Crystal, Symmetry, Functional, Elastic constant C44 [GPa]
Si5CGe4, R3m, PET-OMAD-S (machine-learned potential), 44.48
CoCu, P-6m2, MEAM (force field), 52.05